crystal  symmetry  system  method  remark  result
Hf4GePN2  P-6m2  (11-20) surface, 4.9 Å film  v2-sregTM  -  average DOS within approximately ±0.2 eV of the Fermi level 0.379 states/eV per atom
TiVC(100) surface  I-4m2  8.2 Å thick  HSE06  -  average DOS within approximately ±0.2 eV of the Fermi level 0.389 states/eV per atom
LaRu2NiGa4(10-10) surface  R-3m  3.6 Å thick  HSE12s  -  average DOS within approximately ±0.2 eV of the Fermi level 0.324 states/eV per atom
AgCuAu2Sn2(110) surface  Cmme  10.6 Å thick  PBEsol  -  average DOS within approximately ±0.2 eV of the Fermi level 0.337 states/eV per atom
Nb2WMo2S10  Cm  isolated sheet, thickness 1 layer  r²SCAN+D3(BJ)  -  average DOS within approximately ±0.2 eV of the Fermi level 0.324 states/eV per atom
SrPtAl2Si  I4mm  -  HSE06  -  average DOS within approximately ±0.2 eV of the Fermi level 0.289 states/eV per atom
NbW3Mo2(101) surface  P4/mmm  12.0 Å thick  r²SCAN+SOC  -  average DOS within approximately ±0.2 eV of the Fermi level 0.601 states/eV per atom
SrIr2Si2  P4/nmm  (100) surface, 8.3 Å film  BLYP  -  average DOS within approximately ±0.2 eV of the Fermi level 0.555 states/eV per atom
Ca3NiIn3Ge2(10-10) surface  P-62m  18.9 Å thick  r2SCAN  -  average DOS within approximately ±0.2 eV of the Fermi level 0.447 states/eV per atom
Ca5Mg4Y  P4/mmm  (101) surface, 15.2 Å film  vdW-DF3-opt1  -  average DOS within approximately ±0.2 eV of the Fermi level 1.252 states/eV per atom
Ca2RhGeSn(010) surface  C2/m  4.4 Å thick  PBEsol  -  average DOS within approximately ±0.2 eV of the Fermi level 0.859 states/eV per atom
NiAgIn2  Imm2  -  HSE06  -  average DOS within approximately ±0.2 eV of the Fermi level 0.370 states/eV per atom; average Fermi velocity 8.853 10⁵ m/s
HfTi2Al2  P4/mbm  (100) surface, 11.1 Å film  mBEEF  -  average DOS within approximately ±0.2 eV of the Fermi level 1.069 states/eV per atom
CaRhSb2  R3m  -  PBEsol  -  average DOS within approximately ±0.2 eV of the Fermi level 0.406 states/eV per atom; average Fermi velocity 4.943 10⁵ m/s
Hf6AuAs2(10-10) surface  P-62m  12.8 Å thick  PBEsol  -  average DOS within approximately ±0.2 eV of the Fermi level 0.916 states/eV per atom
HfVSe3Te  Cm  sheet, 2 layers  HSE06+D3(BJ)  -  average DOS within approximately ±0.2 eV of the Fermi level 0.236 states/eV per atom; spin polarization near the Fermi level 47.39 %; largest atomic spin magnetic moment 1.816 Bohr magnetons
Ti5In4(110) surface  I4/mmm  14.3 Å thick  HSE06  -  average DOS within approximately ±0.2 eV of the Fermi level 0.598 states/eV per atom
NbMoSe3Te  Pmn21  isolated sheet, number of layers: 3  r²SCAN+rVV10  -  average DOS within approximately ±0.2 eV of the Fermi level 0.732 states/eV per atom
K2AlF6  P-3m1  -  r2SCAN  doubtful: a missing or small moment may come from starting with too little spin, or none  average DOS within approximately ±0.2 eV of the Fermi level 1.424 states/eV per atom
Ta4WC5  -  (100)-oriented film, approx. thickness: 14 Å, orientation: {211} (parent cubic basis), substitution: V for outermost Ta  HSE06  -  average DOS within approximately ±0.2 eV of the Fermi level 0.230 states/eV per atom; spin polarization near the Fermi level 8.16 %; largest atomic spin magnetic moment 1.089 Bohr magnetons
Pt5Cu4  I4/mmm  -  HSE06  -  average DOS within approximately ±0.2 eV of the Fermi level 0.468 states/eV per atom
ScFe4P2  P42/mnm  (001) surface, 3.5 Å film  PBEsol  -  average DOS within approximately ±0.2 eV of the Fermi level 1.219 states/eV per atom; spin polarization near the Fermi level -35.95 %; largest atomic spin magnetic moment 2.409 Bohr magnetons
Mn2FeGa(110) surface  Fm-3m  8.2 Å thick  SOGGA  -  average DOS within approximately ±0.2 eV of the Fermi level 1.141 states/eV per atom; spin polarization near the Fermi level 19.26 %; largest atomic spin magnetic moment 3.196 Bohr magnetons
Nb2Cu  I4/mcm  (101) surface, 5.7 Å film  r2SCAN  -  average DOS within approximately ±0.2 eV of the Fermi level 1.121 states/eV per atom